PtCuAl6 [P4/mmm], neutral Cu-on-Al antisite (site 1 of 3), 32-atom cell
functional: DFT (LDA)
average DOS within approximately ±0.4 eV of the Fermi level: 0.373 states/eV per atom

orthorhombic bismuth fluoride [Cmcm, no. 63]
functional: optPBE-vdW
remark: doubtful: it includes the strain energy of another functional's geometry
formation energy from the elements: -2.58 eV/atom
expt.: BiF3 (phase not stated): formation enthalpy = -900 kJ/mol (298 K)